Relaxed structures from a DFT study of OH adsorbed on GaAs(100)-(2×2), ending in As dimers with one H each

They can include metastable forms and reference structures, such as a clean host or a free molecule. Learned potentials proposed many of the starting structures, and made any amorphous part.

A slab (As40Ga32H9O, net moment 1 μB), relaxed in r2SCAN+rVV10 with the first 36 atoms held:
82
Lattice="11.2952 0 0 0 11.2952 0 0 0 31" pbc="T T F"
H 3.93 3.989 5
H 10.189 4.482 5
H 9.578 9.637 5
H 4.541 10.13 5
As 6.582 0.918 6.049
As 1.889 1.906 6.049
As 0.935 6.565 6.049
As 7.537 7.554 6.049
As 3.645 3.647 6.444
As 10.473 4.824 6.444
As 9.293 9.295 6.444
As 4.826 10.472 6.444
Ga 2.819 0.202 7.573
Ga 5.653 2.621 7.573
Ga 0.199 2.83 7.589
Ga 2.625 5.642 7.589
Ga 8.466 5.85 7.573
Ga 0.005 8.269 7.573
Ga 5.846 8.477 7.589
Ga 8.273 11.289 7.589
As 9.883 1.412 8.899
As 7.059 4.236 8.864
As 4.236 7.059 8.899
As 1.412 9.883 8.864
As 4.236 1.412 9.125
As 9.883 7.059 9.125
As 1.412 4.236 9.158
As 7.059 9.883 9.158
Ga 0 0 10.434
Ga 5.648 0 10.434
Ga 2.824 2.824 10.434
Ga 8.471 2.824 10.434
Ga 0 5.648 10.434
Ga 5.648 5.648 10.434
Ga 2.824 8.471 10.434
Ga 8.471 8.471 10.434
As 7.001 1.479 11.837
As 4.285 4.195 11.836
As 9.842 4.26 11.847
As 1.394 7.086 11.844
As 9.938 9.838 11.847
As 4.202 9.917 11.847
As 1.422 1.371 11.856
As 7.091 7.043 11.855
Ga 8.471 0.023 13.081
Ga 2.859 5.638 13.138
Ga 11.233 2.784 13.18
Ga 5.662 8.51 13.179
Ga 5.637 2.86 13.401
Ga 8.475 5.646 13.353
Ga 0.037 8.463 13.374
Ga 2.801 11.265 13.357
As 9.794 1.371 14.547
As 1.417 4.202 14.458
As 4.267 7.056 14.495
As 7.099 9.97 14.512
As 4.185 1.398 14.812
As 7.071 4.29 14.845
As 9.934 7.021 14.829
As 1.451 9.833 14.87
Ga 11.138 0.005 16.037
Ga 8.464 8.622 16.009
Ga 5.798 0.023 16.102
Ga 8.456 2.685 16.125
Ga 2.545 2.777 16.082
Ga 0.268 5.583 16.084
Ga 5.695 5.93 16.11
Ga 2.889 8.205 16.119
O 9.816 9.938 16.727
As 10.487 3.589 17.246
As 3.68 4.783 17.221
As 4.895 9.292 17.245
H 9.412 10.318 17.537
As 6.829 1.635 17.61
As 0.823 1.743 17.595
As 1.934 6.52 17.641
As 6.743 7.66 17.594
H 10.178 3.917 18.689
H 3.986 4.45 18.663
H 4.599 9.627 18.689
As 8.086 0.252 19.074
H 9.095 1.357 19.378

A slab (As40Ga32H9O, net moment 1 μB), relaxed in r2SCAN+rVV10 with the first 36 atoms held:
82
Lattice="11.2952 0 0 0 11.2952 0 0 0 31" pbc="T T F"
H 3.93 3.989 5
H 10.189 4.482 5
H 9.578 9.637 5
H 4.541 10.13 5
As 6.582 0.918 6.049
As 1.889 1.906 6.049
As 0.935 6.565 6.049
As 7.537 7.554 6.049
As 3.645 3.647 6.444
As 10.473 4.824 6.444
As 9.293 9.295 6.444
As 4.826 10.472 6.444
Ga 2.819 0.202 7.573
Ga 5.653 2.621 7.573
Ga 0.199 2.83 7.589
Ga 2.625 5.642 7.589
Ga 8.466 5.85 7.573
Ga 0.005 8.269 7.573
Ga 5.846 8.477 7.589
Ga 8.273 11.289 7.589
As 9.883 1.412 8.899
As 7.059 4.236 8.864
As 4.236 7.059 8.899
As 1.412 9.883 8.864
As 4.236 1.412 9.125
As 9.883 7.059 9.125
As 1.412 4.236 9.158
As 7.059 9.883 9.158
Ga 0 0 10.434
Ga 5.648 0 10.434
Ga 2.824 2.824 10.434
Ga 8.471 2.824 10.434
Ga 0 5.648 10.434
Ga 5.648 5.648 10.434
Ga 2.824 8.471 10.434
Ga 8.471 8.471 10.434
As 7.042 1.438 11.844
As 4.29 4.19 11.847
As 9.851 4.269 11.846
As 1.353 7.127 11.837
As 9.933 9.842 11.836
As 4.194 9.909 11.847
As 1.445 1.394 11.855
As 7.068 7.02 11.856
Ga 2.825 5.672 13.081
Ga 8.507 11.285 13.137
Ga 0.016 2.861 13.179
Ga 5.583 8.432 13.181
Ga 5.683 2.814 13.374
Ga 8.449 5.617 13.353
Ga 11.287 8.51 13.401
Ga 2.828 11.293 13.357
As 9.917 1.407 14.495
As 1.453 4.322 14.512
As 4.145 7.021 14.549
As 7.064 9.851 14.458
As 4.285 1.375 14.833
As 9.831 7.05 14.807
As 1.427 9.936 14.85
As 7.1 4.185 14.865
Ga 2.818 2.981 16.015
Ga 5.498 5.656 16.031
Ga 0.049 0.281 16.112
Ga 8.533 2.555 16.113
Ga 0.138 5.662 16.094
Ga 2.797 8.321 16.135
Ga 8.192 8.426 16.081
Ga 5.913 11.228 16.087
O 4.176 4.295 16.726
As 10.536 3.642 17.244
As 4.837 9.23 17.244
As 9.327 10.432 17.221
H 3.788 4.687 17.536
As 7.581 0.873 17.64
As 1.093 2.017 17.597
As 1.17 7.275 17.612
As 6.476 7.388 17.592
H 10.234 3.978 18.685
H 4.533 9.554 18.689
H 9.632 10.099 18.664
As 2.54 6.003 19.077
H 1.438 4.985 19.358

A slab (As40Ga32H9O, net moment 1 μB), relaxed in r2SCAN+rVV10 with the first 36 atoms held:
82
Lattice="11.2952 0 0 0 11.2952 0 0 0 31" pbc="T T F"
H 3.93 3.989 5
H 10.189 4.482 5
H 9.578 9.637 5
H 4.541 10.13 5
As 6.582 0.918 6.049
As 1.889 1.906 6.049
As 0.935 6.565 6.049
As 7.537 7.554 6.049
As 3.645 3.647 6.444
As 10.473 4.824 6.444
As 9.293 9.295 6.444
As 4.826 10.472 6.444
Ga 2.819 0.202 7.573
Ga 5.653 2.621 7.573
Ga 0.199 2.83 7.589
Ga 2.625 5.642 7.589
Ga 8.466 5.85 7.573
Ga 0.005 8.269 7.573
Ga 5.846 8.477 7.589
Ga 8.273 11.289 7.589
As 9.883 1.412 8.899
As 7.059 4.236 8.864
As 4.236 7.059 8.899
As 1.412 9.883 8.864
As 4.236 1.412 9.125
As 9.883 7.059 9.125
As 1.412 4.236 9.158
As 7.059 9.883 9.158
Ga 0 0 10.434
Ga 5.648 0 10.434
Ga 2.824 2.824 10.434
Ga 8.471 2.824 10.434
Ga 0 5.648 10.434
Ga 5.648 5.648 10.434
Ga 2.824 8.471 10.434
Ga 8.471 8.471 10.434
As 1.455 1.362 11.85
As 4.288 4.192 11.841
As 9.83 4.279 11.841
As 9.933 9.841 11.84
As 4.185 9.927 11.839
As 7.017 1.462 11.854
As 7.101 7.008 11.852
As 1.369 7.11 11.852
Ga 8.493 0.004 13.117
Ga 11.274 2.816 13.111
Ga 2.848 5.654 13.112
Ga 5.625 8.463 13.112
Ga 5.65 2.847 13.405
Ga 8.468 5.625 13.404
Ga 0.005 8.501 13.4
Ga 2.817 11.268 13.399
As 1.411 4.236 14.434
As 7.053 9.886 14.438
As 9.885 1.409 14.481
As 4.225 7.069 14.479
As 4.233 1.41 14.872
As 7.056 4.239 14.91
As 9.88 7.068 14.869
As 1.409 9.887 14.902
Ga 11.267 0.22 16.12
Ga 8.513 2.595 16.099
Ga 2.59 2.867 16.064
Ga 0.233 5.617 16.056
Ga 5.613 5.899 16.091
Ga 2.847 8.254 16.107
Ga 8.239 8.519 16.084
Ga 5.865 11.24 16.078
As 10.485 3.654 17.221
As 3.637 4.833 17.219
As 4.828 9.281 17.237
As 9.283 10.481 17.223
As 7.568 0.884 17.59
As 0.93 1.924 17.615
As 1.891 6.559 17.611
As 6.577 7.557 17.623
O 1.562 9.936 18.525
H 10.167 4.003 18.657
H 3.949 4.484 18.657
H 4.516 9.63 18.67
H 1.41 9.138 19.043
H 1.142 10.649 19.02
